Computed values

Q: What does rev-vdW-DF2 give for a neutral W antisite on the Te site (site 1 of 3) in ordered W0.5Mo0.5Se0.5Te1.5 (space group P3m1, no. 156) (pure-element reservoirs, 24-atom supercell)?
A: The formation energy is 4.60 eV.